crystal  case  functional  remark  result
H3O⁺-mediated Si–O bond hydrolysis in Si(OH)3–OSiF3 (SiO2 cluster model) in aqueous solution  3 further explicit waters, etchant at 1 mol/L, associative path  PBE0-D3(BJ)/SMD//B3LYP-D4  this method missed its lab check; probably too high, as the hydronium must stay beside the bond  G(reactant complex) − G(separated reactants) at 25 °C 24.0 kJ/mol; ΔG_TS1 relative to the sum of the isolated reactants (Si–O bond making, T = 25 °C) 65.2 kJ/mol; ΔG(INT) vs. separated reactants (adduct, 25 °C) 63.8 kJ/mol; G_rel of transition state 2 (H transfer and Si–O bond rupture, 25 °C, zero at the isolated reactants) 81.7 kJ/mol; Gibbs free energy of the product complex relative to the separated reactants at 25 °C 43.5 kJ/mol
Ga–O bond rupture by aqueous HF attack on gallium silicate modeled as the [Ga(OH)3–OSi(OH)3]⁻ cluster  3 further explicit waters, etchant at 1 mol/L, a path on which the metal first binds the new group  ωB97M-V/C-PCM//B3LYP-D4  this method missed its lab check; includes the metal's uptake of water; the metal may hold too few waters; forms with a further bridge, which can be much lower, were left out  G(reactant complex) − G(separated reactants) at 25 °C -11.7 kJ/mol; ΔG_TS1 relative to the sum of the isolated reactants (Ga–F bond making, T = 25 °C) 18.8 kJ/mol; Gibbs free energy at 25 °C of intermediate Int1 (after the metal binds a new ligand other than water, before bond cleavage) referenced to the infinitely separated reactants -35.3 kJ/mol; TS2 free energy vs. free reactants (2 H transfers, 25 °C) 20.0 kJ/mol; ΔG of the second intermediate vs. separated reactants (bond intact, new ligand other than H2O on the metal, 25 °C) -11.3 kJ/mol; Gibbs free energy of the product complex relative to the separated reactants at 25 °C -17.9 kJ/mol